## tetragonal ScPd2Cu (100) surface (space group No. 139), 4.0 Å thick film
LDA results
remark: doubtful: it includes the strain energy of another functional's geometry
specific surface energy: 2.08 J/m2

## tetragonal ordered SrPd2P1.5Sb0.5 (space group No. 115), Sn_Sb center, site fraction 1/4
r²SCAN results
energy of substitution: 0.05 eV

## Sc4IrBi2 (space group I4/mcm)
MACE-MPA-0 (machine-learned potential) results
remark: without LO-TO splitting
top zone-centre optical mode: 237 cm⁻¹

## monoclinic Mg3La4Co2 (110) surface (space group No. 10), 6.6 Å thick film
r²SCAN results
WF: 2.68 eV

## trigonal InGa5N3As3 (space group No. 156), C_N center (site 1 of 3), site fraction 1/12
MS1 results
remark: doubtful
net spin magnetisation per cell: 0.999 μB

## orthorhombic ordered NiGe0.5Si0.5 (space group No. 26)
GGA-PBEsol results
frequency of the lowest Γ-point optical mode (negative values denote imaginary frequencies): 126.8 cm⁻¹

## orthorhombic TiAu2Zn2 (001) surface (space group No. 63), 6.5 Å thick film
GGA-PBEsol results
DOS within ~0.2 eV of E_F: 0.602 states/eV per atom

## orthorhombic ordered In0.5Al0.5As0.5Sb0.5 (110) surface (space group No. 31), 15.0 Å thick film
r²SCAN results
theoretical band gap: 1.25 eV

## rhombohedral ordered In0.625Al0.375As0.5Sb0.5 (space group No. 160), V_As^{0} center (site 1 of 4), 48-atom host supercell
GGA-PBEsol results
remark: doubtful
net spin magnetisation per cell: 0.104 μB
largest local magnetic moment (spin contribution): 0.010 μB

## Zr4CN (space group I41md), (110) surface, 8.1 Å film
v2-sregTM results
WF: 3.22 eV

## tetragonal Sc2SbTe (space group No. 123), S_Te center, site fraction 1/8
SevenNet-0 (machine-learned potential) results
energy of substitution: -1.04 eV

## Y5Ir2 (space group C2/c), (001) surface, 3.5 Å film
LDA results
WF: 2.17 eV